First-principles data

## EuGeBr (P-3m1)
r2SCAN+rVV10 results
bulk modulus: 27 GPa

## Cd₃₁MnO₁₆Te₁₆ (C2)
DFT-r2SCAN results
bulk modulus: 66 GPa

## CoRu₆Ga (P4/mmm)
DFT-r2SCAN results
bulk modulus: 276 GPa

## perovskite-type LuRh₃B
DFT-r2SCAN results
bulk modulus: 203 GPa

## CaMnC (P4₂/nnm)
r2SCAN+rVV10 results
bulk modulus: 73 GPa

## La₂ZnSnO₆ (P2₁/c)
DFT-r2SCAN results
bulk modulus: 155 GPa

## La₂O (P4/mmm)
r2SCAN+rVV10 results
bulk modulus: 77 GPa

## BaNi4O8 (P-1)
r2SCAN+U results
bulk modulus: 94 GPa

## Zr₂TiRh₃ (P4/mmm)
DFT-r2SCAN results
bulk modulus: 184 GPa

## BiAl(BO₃)₂ (R-3)
r2SCAN+rVV10 results
bulk modulus: 176 GPa

## Fe₇Co₄Ga (P4/mmm)
DFT-r2SCAN results
bulk modulus: 190 GPa

## LaHfSbO6 (P312)
r2SCAN+rVV10 results
bulk modulus: 142 GPa